Within GW (G0W0 from r²SCAN), ordered GeSe$_{0.5}$Te$_{0.5}$ in Pmc2$_{1}$ is found to have a theoretical minimum direct band gap of 1.070 eV.